Calculated properties

[r2SCAN+rVV10] FeRhSe2 in P-4m2: formation energy from the elements = -0.3 eV atom⁻¹
[DFT (r2SCAN)] NS4Sc5 in I4/mmm, no. 139: intraband plasma frequency = 4.70 eV, vF,rms = 6.00 ×10⁵ m/s, interconnect figure of merit ρλ = 13.8 ×10⁻¹⁶ Ω m², plasma frequency along the direction where it is lowest = 2.80 eV, max. plasma freq. = 5.41 eV, resistivity × MFP along the best axis = 10.7 ×10⁻¹⁶ Ω m²
[r2SCAN+rVV10] C18H26MgN8O10S2 in P-1, no. 2: electron occupation of the 1s subshell per hydrogen atom = 0.5, occupied H 1s band center relative to the valence band maximum = -5.92 eV, electron occupation of the 3p subshell per sulfur atom = 3.8, occupied S 3p band center relative to the valence band maximum = -2.66 eV
[DFT (r2SCAN)] Li4RuSbO6 in C2: average Bader volume of Li = 3.0 Å³, average Bader volume of Ru = 11.9 Å³, average Bader volume of Sb = 8.9 Å³, average Bader volume of O = 13.4 Å³